Computed values

tetragonal Fe5Co4Pt (space group P4/mmm, no. 123), +1.2% uniaxial strain along [001]; PBEsol; magnetic moment per atom: 2.1 Bohr magnetons per atom
monoclinic Rh5Ge (space group C2/m, no. 12), at 6 GPa; PBEsol; N(E) within ~0.2 eV of EF: 1.112 states/eV per atom